Calculated properties

[transition-state theory on HSE06-D3(BJ)//r2SCAN+rVV10] alpha-cristobalite SiO2(101) with a surface Cl concentration of 4.9 atoms nm⁻², reaction Cl* + HfCp(NMe2)3 → NMe2* + Hf(C5H5)Cl(NMe2)2 (HfCp(NMe2)3 = (cyclopentadienyl)tris(dimethylamido)hafnium), 1.63 nm² cell, gas at 10 Pa (remark: r2SCAN+rVV10 missed its lab check on sticking probabilities; a lower path may exist): Arrhenius activation energy of the reaction from the adsorbed state (250 °C) = 0.95 eV, log10 of the rate constant of the reaction from the adsorbed state in s⁻¹ (250 °C) = 1.3, log10 of the reverse rate constant in s⁻¹ (250 °C) = -6.3, log10 of the reaction probability per collision (250 °C) = -11.2
[HSE06-D3(BJ)//r2SCAN+rVV10] hydroxylated (-111) surface of monoclinic HfO2 with terminal and bridging OH coverages of 2.3 and 2.3 nm⁻², respectively, reaction O-H* + HfCl4 → O-HfCl3* + HCl at a full inhibitor layer of aniline (bound by aniline + OH* → C6H6N* + H2O; 4.6 per nm²), less one molecule per cell,, 1.31 nm² cell (remark: not checked against measurements): transition-state energy (relative to the separated reactants) = -0.01 eV, activation barrier (from the adsorbed state) = 0.78 eV, shift of the transition-state energy by the inhibitor (inhibited less uninhibited surface, each at its best site) = 2.65 eV, reaction energy (from the separated reactants to the adsorbed products) = -0.07 eV, reaction energy (from the separated reactants to the separated products) = -0.63 eV
[transition-state theory on rev-vdW-DF2//r2SCAN+rVV10] bare Co(0001) surface, reaction [C4H9S]* + CoCp(CO)2 → [C4H9S]Co(C5H5)(CO)* + CO (CoCp(CO)2 = dicarbonyl(cyclopentadienyl)cobalt) at a full inhibitor layer of butanethiol (bound by BuSH → C4H9S* + ½ H2; 6.1 per nm²), 1.47 nm² cell, gas at 10 Pa (remark: not checked against measurements; from a constrained structure, not a true saddle; with estimated vibrations): log10 of the rate constant of the reaction from the adsorbed state in s⁻¹ (250 °C) = -32.9
[transition-state theory on r2SCAN+rVV10] bare Cu(111) surface, reaction HfCp(NMe2)3 → C11H22HfN3* + H* (by C-H scission; HfCp(NMe2)3 = (cyclopentadienyl)tris(dimethylamido)hafnium) at a full inhibitor layer of octylphosphonic acid (bound by OctPO3H2 → PC8H18O3* + ½ H2; 5.4 per nm²), 1.48 nm² cell, gas at 10 Pa (remark: not checked against measurements; a surface atom is drawn up, over an unknown barrier; from a constrained structure, not a true saddle; its electronic state is in doubt; with estimated vibrations): Arrhenius activation energy of the reaction from the adsorbed state (250 °C) = 4.69 eV, log10 of the prefactor of the reaction from the adsorbed state in s⁻¹ (250 °C) = 12.7, log10 of the rate constant of the reaction from the adsorbed state in s⁻¹ (250 °C) = -32.4, log10 of the reaction probability per collision (250 °C) = -47.2
[r2SCAN+rVV10] H/Si(110) (1 H on each first-layer Si), reaction Si-H* + GeCl4 → Si-Cl* + GeHCl3, 1.25 nm² cell (remark: not checked against measurements): reaction energy (from the separated reactants to the adsorbed products) = -0.69 eV, reaction energy (from the separated reactants to the separated products) = -0.38 eV, desorption energy of the gaseous product = 0.31 eV
[r2SCAN+rVV10] Si0.5Ge0.5(100)-(2×1), with one Cl on each dimer atom, reaction Cl* + SiH3Cl → H* + SiH2Cl2, 1.22 nm² cell (remark: this method missed its lab check on barriers; one random arrangement of the alloy): activation barrier (from the adsorbed state) = 1.40 eV, transition-state energy (relative to the separated reactants) = 1.20 eV
[r2SCAN+rVV10] Mo native oxide, modeled as a-MoO3 with 4.1 OH/nm², reaction O-H* + Ru(PhEt)(Et-chd) → O-Ru(Et-chd)(PhEt·H)* (Ru(PhEt)(Et-chd) = (1-ethyl-1,4-cyclohexadiene)(ethylbenzene)ruthenium), 1.46 nm² cell (remark: not checked against measurements; one patch of a glass that a learned potential made): reaction energy (from the separated reactants to the adsorbed products) = -1.43 eV
[transition-state theory on ωB97M-V//r2SCAN+rVV10] amorphous InGaZnO4 with 6.9×10¹⁴ OH/cm², reaction Hf(MeCp)2Me(OMe) → Hf(MeCp)2(OMe)* + Me* (with one of the surface's OH pulled off it and onto the Hf in the product's settled form, so that the unit has no bond to the surface; Hf(MeCp)2Me(OMe) = methoxo(methyl)bis(methylcyclopentadienyl)hafnium), 1.16 nm² cell, gas at 10 Pa (remark: r2SCAN+rVV10 missed its lab check on sticking probabilities; a product has no bond to the surface, and might desorb; one patch of a glass that a learned potential made; the product can fall back, so it assumes a further step that takes 1 s; the slab has a lower form; with estimated vibrations): log10 of the net rate per site in s⁻¹, ignoring competing reactions (150 °C) = 4.1, log10 of the net rate per site in s⁻¹, ignoring competing reactions (250 °C) = 3.7, log10 of the net rate per site in s⁻¹, ignoring competing reactions (350 °C) = 0.7, log10 of the net rate per site in s⁻¹, ignoring competing reactions (450 °C) = -2.0
[transition-state theory on HSE06-D3(BJ)//r2SCAN+rVV10] amorphous WO3 with 4.1 OH per nm² (a model of tungsten's native oxide), tetrakis(dimethylamido)hafnium adsorbed on a full inhibitor layer of butylphosphonic acid (bound by BuPO3H2 + OH* → PC4H10O3* + H2O; 1.4 per nm²), less one molecule per cell,, 1.46 nm² cell, gas at 10 Pa (remark: not checked against measurements; one patch of a glass that a learned potential made; with estimated vibrations): log10 of the equilibrium fractional coverage by the intact molecule, ignoring reactions (250 °C) = -7.4
[transition-state theory on optB88-vdW//r2SCAN+rVV10] bare W(110), reaction HfCl4 → HfCl3* + Cl* at a full inhibitor layer of (3-aminopropyl)triethoxysilane (bound by APTES → SiC7H18NO2* + C2H5O*; 1.3 per nm²), 1.48 nm² cell, gas at 10 Pa (remark: not checked against measurements; from a constrained structure, not a true saddle; the inhibitors move aside, over an unknown barrier; the reference layer relaxed to a lower form; the top may be a constrained point on the way into the layer; with estimated vibrations): Arrhenius activation energy of the reaction from the adsorbed state (250 °C) = 0.71 eV, log10 of the rate constant of the reaction from the adsorbed state in s⁻¹ (250 °C) = 4.8, log10 of the reverse rate constant in s⁻¹ (250 °C) = 0.4, log10 of the forward rate per site in s⁻¹, ignoring the reverse reaction (250 °C) = -2.5
[RPBE//r2SCAN+rVV10] Mo(110), with half a layer of O in threefold hollows (2×1), MoCl5 adsorbed, 1.12 nm² cell (remark: not checked against measurements; includes a rearrangement of the surface; the adsorbed molecule has a nearly broken bond): molecular adsorption energy (negative if bound) = -0.73 eV
[transition-state theory on rev-vdW-DF2//r2SCAN+rVV10] a-Si3N4 with 4.3 NH2/nm² and 4.3 NH/nm², reaction N-H* + Y(MeCp)3 → N-Y(MeCp)2* + MeCpH (Y(MeCp)3 = tris(methylcyclopentadienyl)yttrium), 1.16 nm² cell, gas at 10 Pa (remark: not checked against measurements; its edge-sharing tetrahedra may be unusually reactive; one patch of a glass that a learned potential made; the reference surface relaxed to a lower form; the slab has a lower form): Arrhenius activation energy of desorption of the gaseous product (250 °C) = 0.67 eV, log10 of the rate constant of desorption of the gaseous product in s⁻¹ (250 °C) = 10.7
[r2SCAN+rVV10] disordered RuO2 layer on Ru(0001), with 3.8 OH per nm² (a model of ruthenium's native oxide), reaction O-H* + Ru(EtCp)2 → O-Ru(EtCp)* + EtCpH (Ru(EtCp)2 = bis(ethylcyclopentadienyl)ruthenium) at a full inhibitor layer of butanethiol (bound by BuSH + OH* → C4H9S* + H2O; 3.8 per nm²), less one molecule per cell,, 1.57 nm² cell (remark: a spectator ligand has slipped on or left its metal; an unconfirmed saddle; one patch of a glass that a learned potential made; the reference layer relaxed to a lower form): reacting H-C distance at the transition state = 1.18 Å, reacting Ru-O distance at the transition state = 2.01 Å, reacting O-H distance at the transition state = 1.68 Å, reacting Ru-C distance at the transition state (shortest of 5) = 2.09 Å, reacting Ru-C distance at the transition state (longest of 5) = 2.28 Å
[transition-state theory on r2SCAN+rVV10] amorphous Al2O3 with 7.2 OH per nm², reaction O-[C3H9Si]* + InMe3 → O-InMe2* + [C3H9Si]Me (InMe3 = trimethylindium) at a full inhibitor layer of (dimethylamino)trimethylsilane (bound by SiMe3(NMe2) + H* → SiC3H9* + C2H7N; 2.7 per nm²), 1.11 nm² cell, gas at 10 Pa (remark: not checked against measurements; one patch of a glass that a learned potential made; the slab has a lower form; with estimated vibrations): log10 of the net rate per site in s⁻¹, ignoring competing reactions (150 °C) = -14.3, log10 of the net rate per site in s⁻¹, ignoring competing reactions (250 °C) = -11.7, log10 of the net rate per site in s⁻¹, ignoring competing reactions (350 °C) = -10.0
[transition-state theory on optB88-vdW//r2SCAN+rVV10] bare Ru(0001) surface, reaction Ru(tmm)(CO)3 → Ru(tmm)(CO)2* + CO* (Ru(tmm)(CO)3 = tricarbonyl(trimethylenemethane)ruthenium) at a full inhibitor layer of benzoic acid (bound by PhCOOH → C7H5O2* + ½ H2; 1.9 per nm²), less one molecule per cell,, 1.57 nm² cell, gas at 10 Pa (remark: not checked against measurements; from a constrained structure, not a true saddle; with estimated vibrations): Arrhenius activation energy of the reaction from the adsorbed state (250 °C) = 0.12 eV, log10 of the rate constant of the reaction from the adsorbed state in s⁻¹ (250 °C) = 11.9, log10 of the reverse rate constant in s⁻¹ (250 °C) = 9.2, log10 of the forward rate per site in s⁻¹, ignoring the reverse reaction (250 °C) = 4.2
[r2SCAN+rVV10] non-crystalline TiO2 (OH coverage 4.1 nm⁻²) carrying the adduct of O-H* + Mo(cht)(CO)3 → O-Mo(CO)3(cht·H)*, H2 adsorbed, 1.46 nm² cell (remark: one patch of a glass that a learned potential made): change in the cell's dipole moment on adsorption (positive if its positive end points outward) = -0.01 e Å, zero-point correction to the adsorption energy = 0.10 eV, harmonic entropy of adsorption (250 °C, 1 bar) = -98 J/(mol K)
[rev-vdW-DF2//r2SCAN+rVV10] bare Rh(111) surface, reaction [C6H6N]* + Ru(tmm)(CO)3 → [C6H6N]Ru(tmm)(CO)2* + CO (Ru(tmm)(CO)3 = tricarbonyl(trimethylenemethane)ruthenium) at a full inhibitor layer of aniline (bound by aniline → C6H6N* + ½ H2; 3.0 per nm²), 0.99 nm² cell (remark: not checked against measurements; its electronic state is in doubt; r2SCAN+rVV10's magnetism here may be an artefact): reaction energy (from the separated reactants to the adsorbed products) = 0.37 eV, reaction energy (from the separated reactants to the separated products) = 0.70 eV
[optB88-vdW//r2SCAN+rVV10] pristine TiN(100), reaction Ru(tmm)(CO)3 → Ru(tmm)(CO)2* + CO* (Ru(tmm)(CO)3 = tricarbonyl(trimethylenemethane)ruthenium) at a full inhibitor layer of iodoethane (bound by EtI → C2H5* + I*; 1.7 per nm²), less one molecule per cell,, 1.78 nm² cell (remark: not checked against measurements; an unconfirmed saddle; its electronic state is in doubt): transition-state energy (relative to the separated reactants) = -0.46 eV, activation barrier (from the adsorbed state) = 0.68 eV, shift of the transition-state energy by the inhibitor (inhibited less uninhibited surface, each at its best site) = 0.11 eV
[r2SCAN+rVV10] native cobalt oxide, modelled as wurtzite CoO(0001) with 5.7 bridging OH/nm², reaction O-H* + MoO2Cl2 → O-MoO2Cl* + HCl at a full inhibitor layer of butanethiol (bound by BuSH + OH* → C4H9S* + H2O; 5.7 per nm²), less one molecule per cell,, 1.40 nm² cell (remark: not checked against measurements; from a constrained structure, not a true saddle; its electronic state is in doubt; the top may be a constrained point on the way into the layer): transition-state energy (relative to the separated reactants) = -0.38 eV, shift of the transition-state energy by the inhibitor (inhibited less uninhibited surface, each at its best site) = 1.26 eV